DFT results

With DFT-r2SCAN, we obtain for V3Mn4Al (Pmmm, no. 47) a resistivity times mean free path along worst axis of 18.3 ×10⁻¹⁶ Ω m² and a spin polarisation of current of 91 %.
With DFT-r2SCAN, we obtain for Lu5NiPb3 (P63/mcm) a resistivity times mean free path along worst axis of 32.1 ×10⁻¹⁶ Ω m².
With r2SCAN+rVV10, we obtain for CuPd2F11 (Ibam, no. 72) a resistivity times mean free path along worst axis of 137 ×10⁻¹⁶ Ω m² and a spin polarisation of current of 99 %.
With DFT-r2SCAN, we obtain for BaMgGe2 (Pnma, no. 62) a resistivity times mean free path along worst axis of 119 ×10⁻¹⁶ Ω m².
With DFT-r2SCAN, we obtain for YZrIr2Ga4 (Amm2, no. 38) a resistivity times mean free path along worst axis of 23.2 ×10⁻¹⁶ Ω m².
Calculations on YAu2In2 (Pmmn, no. 59) with DFT-r2SCAN yield a resistivity times mean free path along worst axis of 75.5 ×10⁻¹⁶ Ω m².
Calculations on Ca2Au4Ga3Al (P-4m2, no. 115) with DFT-r2SCAN yield a resistivity times mean free path along worst axis of 39.9 ×10⁻¹⁶ Ω m².
With DFT-r2SCAN, we obtain for CuAg4 (P4/nmm, no. 129) a resistivity times mean free path along worst axis of 9.37 ×10⁻¹⁶ Ω m².